Simulation summary

Mo2S2SeTe (space group P3m1), -1% biaxial strain in the (0001) plane by rev-vdW-DF2 → calculated energy band gap 0.56 eV